First-principles data

## low-density amorphous InGaZnO4 (4.75 g/cm³), In atom (bonded to 5 O at 2.07 to 2.24 Å), pristine, quenched model 1
HSE06 on r2SCAN geometries results
remark: such values missed their lab check, which had only other elements; a learned potential made the glass
¹¹⁵In NQCC (C_Q): -151 MHz